Crystal	Theory	Segregation energy relative to the bulk [eV]	n-SBH change [eV]	ΔV (doped − undoped) [Å³]
P for Ge in plane 2 (site 1, with 2 Ge and 2 Si as neighbours) at a contact of amorphous Ti0.50(Si,Ge)0.50 on Si0.5Ge0.5, sample 2	r2SCAN (VASP, relaxed)	-0.45	-0.108	-1.24